compound; space group; system; method; remark; result
K2AuCuSe2; C2/m; -; HSE06; -; calculated band gap 2.3 eV
Pt4S3Se2Te3; P3m1; -; SCAN+rVV10; doubtful; N(E) within ~0.4 eV of EF 0.410 states/eV per atom
MoMnAl; I4mm; -; PBEsol; without LO-TO splitting; highest-frequency Γ mode without LO–TO splitting 372 cm^-1
ZnY3N; Pmmm; on the lattice of MgY3N; WC; -; N(E) within ~0.2 eV of EF 0.805 states/eV per atom
GaAl2P3; Immm; on the lattice of GaAl2As3; LDA; -; lowest q = 0 optical phonon frequency ν_opt (minus sign if imaginary) 29.72 cm^-1
ordered Cs0.5Rb0.5O; C222_1; -; MACE-MPA-0 (machine-learned potential); -; enthalpy of formation -1.1 eV atom⁻¹
Cu2Ga2Al; P-3m1; -; PBEsol; without LO-TO splitting; highest-frequency Γ mode without LO–TO splitting 310 cm^-1
LuNbO4; Cmc2_1; -; HSE06; -; "aggregate shear-wave velocity VS 3.049 km s⁻¹; Debye temperature from elastic constants 428.3 K"